DFT results

When Si_Ge (4-fold site) in La2Rh4ZnGe3 (C222, orthorhombic) (1/9 substitution) is calculated with r2SCAN, the DOS near E_F (about ±0.4 eV) is 0.574 states/eV per atom.
When fcc silver is calculated with HSE06, the DOS near E_F (about ±0.4 eV) is 0.269 states/eV per atom.
We ran r2SCAN on Se substituting for Te in Hf5Te4 (I4/m) (1 in 12) and found that its DOS near E_F (about ±0.4 eV) is 0.547 states/eV per atom.
We ran LDA on neutral V_Se (next to 1 Cr and 2 Nb) in a sheet of NbCr2Se6 (supercell of 27 atoms) and found that its DOS near E_F (about ±0.4 eV) is 0.516 states/eV per atom, its spin polarisation in the vicinity of the Fermi level is 13.91 %, its total magnetic moment per cell is 9.933 μB and its largest local spin magnetic moment μ_spin is 2.431 μB.
We ran HSE06 on InSnO2 (C2/m) and found that its DOS near E_F (about ±0.4 eV) is 0.105 states/eV per atom.
When ordered Mo0.25W0.75Au2 (Imm2, orthorhombic) is calculated with PBEsol, the DOS near E_F (about ±0.4 eV) is 0.760 states/eV per atom and the energy of mixing ΔE_mix (reference states: MoAu2 and WAu2, both in space group Cmcm) is -1.613 meV atom⁻¹.
When WPd2 (Immm, orthorhombic) is calculated with r2SCAN-L, the DOS near E_F (about ±0.4 eV) is 0.559 states/eV per atom.
We ran LAK on Cd_Ca (12-fold site) in Ca3Pd9B2Sn (P-3m1, trigonal) (1/6 substitution) and found that its DOS near E_F (about ±0.4 eV) is 0.325 states/eV per atom.
When La2Pt3NiGa4 (P-4m2, tetragonal) is calculated with r2SCAN+rVV10, the DOS near E_F (about ±0.4 eV) is 0.661 states/eV per atom.
When neutral V_Y in YAg5 (F-43m, cubic) (supercell of 24 atoms) is calculated with r2SCAN, the DOS near E_F (about ±0.4 eV) is 0.453 states/eV per atom.
We ran HSE03 on Hf5Ge3 (P6_3/mcm, hexagonal) and found that its DOS near E_F (about ±0.4 eV) is 0.402 states/eV per atom.
When neutral Ca_Ba (site 1 of 3) in ordered Ba0.75Ca0.25 (C2/m, monoclinic) (supercell of 32 atoms) is calculated with LDA, the DOS near E_F (about ±0.4 eV) is 1.449 states/eV per atom.